DFT results

- gallium monophosphide, defect pair of a cadmium dopant on a gallium site and a phosphorus vacancy defect, charge 0, atom: P with 3 Ga at 2.33 to 2.36 Å and 1 Cd at 2.65 Å, 2.6 Å from the defect: r2SCAN ΔSCF (remark: such values missed their lab check, which had only other elements; one k-point can split like atoms by about 0.3 eV) core-level P 2p binding-energy shift (relative to the perfect crystal) -0.51 eV, initial-state part of the P 2p shift (relative to the perfect crystal) -0.42 eV, final-state (screening) part of the P 2p shift (relative to the perfect crystal) -0.09 eV
- 4H-carborundum, defect pair of a phosphorus dopant on a carbon site and a scandium dopant on a silicon site, 4H polytype, charge 0, on the C site with 4 Si at 1.89 Å and the Si site with 4 C at 1.88 to 1.89 Å, atom: P with 3 Si at 2.14 Å and 1 Sc at 2.43 Å, part of the defect: HSE06 ΔSCF on r2SCAN geometries (remark: such values missed their lab check, which had only other elements) core-level P 2p binding-energy shift (relative to P on Si's site at charge +1) -4.07 eV